Q: What does r²SCAN give for F on N's site with added H near the interface of SiO2 on the polar faces of GaN (3.2 Å into the GaN from interface 1, the Ga face, (0001), of GaN against SiO2) (remark: one site in one model; an unsure charge correction; its depth differs with its charge; not checked against measurements)?
A: The binding energy (positive if bound) relative to a free H atom (Fermi level at the VBM of GaN) is 2.47 eV.

Task: estimate the HSE06 result for N on O's site with added H near the interface of amorphous Al2O3 on amorphous InGa3Zn2O8 (0.2 Å into the amorphous InGa3Zn2O8 from interface 1) (remark: one site in one model; a nearby site is lower; a lower state of another sort isn't counted; includes a wider rearrangement of the stack; an unsure charge correction; the passivant doesn't stay bonded at the defect; not checked against measurements).
Answer: binding energy (positive if bound) relative to a free H atom (charge +5 before and after) 4.36 eV

Q: What does HISS give for an O vacancy with added H near the interface of HfO2 on Si(001) (2.7 Å into the amorphous HfO2 from interface 1, the upper (001) face of Si against HfO2) (remark: one site in one model; a nearby site is lower; a lower state of another sort isn't counted; a lower structure may be missing; not checked against measurements)?
A: The binding energy (positive if bound) relative to a free H atom (Fermi level at mid-gap of Si) is 2.53 eV and the binding energy (positive if bound) relative to a free H atom (Fermi level at the CBM of Si) is 3.23 eV.

Task: estimate the r²SCAN result for an O vacancy with added H near the interface of SiO2 on the polar faces of 4H-SiC (3.1 Å into the amorphous SiO2 from interface 1, the Si face, (0001), of 4H-SiC against SiO2) (remark: one site in one model; the passivant doesn't stay bonded at the defect; not checked against measurements).
Answer: binding energy (positive if bound) relative to a free H atom (charge +2 before and after) 2.10 eV

Task: estimate the r²SCAN result for N replacing O, plus added H, near the interface of an amorphous SiO2 layer on amorphous InGaZnO4 (1.3 Å into the amorphous InGaZnO4 from interface 1) (remark: one site in one model; includes a wider rearrangement of the stack; the passivant doesn't stay bonded at the defect; an unsure charge correction; not checked against measurements).
Answer: binding energy (positive if bound) relative to a free H atom (charge +3 before and after) 3.47 eV

Task: estimate the HSE06 result for Si on Ga's site with added H near the interface of Si3N4 on the polar faces of GaN (3.3 Å into the GaN from interface 1, the Ga face, (0001), of GaN against Si3N4) (remark: one site in one model; the passivant doesn't stay bonded at the defect; its depth differs with its charge; not checked against measurements).
Answer: binding energy (positive if bound) relative to a free H atom (charge +1 before and after) 0.83 eV

Task: estimate the r²SCAN result for N replacing O, plus added H, near the interface of an amorphous HfO2 layer on amorphous In2O3 (2.3 Å into the amorphous In2O3 from interface 1) (remark: one site in one model; includes a wider rearrangement of the stack; the passivant doesn't stay bonded at the defect; its depth differs with its charge; not checked against measurements).
Answer: binding energy (positive if bound) relative to a free H atom (charge +5 before and after) 3.40 eV, binding energy (positive if bound) relative to a free H atom (charge +1 before and after) 4.01 eV, binding energy (positive if bound) relative to a free H atom (Fermi level at the VBM of amorphous In2O3) 4.96 eV, binding energy (positive if bound) relative to a free H atom (Fermi level at mid-gap of amorphous In2O3) 4.39 eV and binding energy (positive if bound) relative to a free H atom (Fermi level at the CBM of amorphous In2O3) 4.10 eV

Q: What does HISS give for Si-site In complexed with H in the vicinity of the Si(001)–Si3N4 interface (3.9 Å into the Si from interface 1) (remark: one site in one model; not checked against measurements)?
A: The binding energy (positive if bound) relative to a free H atom (charge 0 before and after) is 3.38 eV, the binding energy (positive if bound) relative to a free H atom (Fermi level at the VBM of Si) is 2.71 eV, the binding energy (positive if bound) relative to a free H atom (Fermi level at mid-gap of Si) is 2.93 eV and the binding energy (positive if bound) relative to a free H atom (Fermi level at the CBM of Si) is 2.23 eV.

Task: estimate the HISS result for an N dangling bond (backed by two Ga and one Al) with added H near the interface of Si3N4 on the polar faces of Al0.25Ga0.75N (1.0 Å into the Al0.25Ga0.75N from interface 2, the N face, (000-1), of Al0.25Ga0.75N against Si3N4) (remark: one site in one model; a nearby site is lower; a lower state of another sort isn't counted; a lower structure may be missing; a form with H as a separate proton is probably lower; not checked against measurements).
Answer: binding energy (positive if bound) relative to a free H atom (charge 0 before and after) 4.34 eV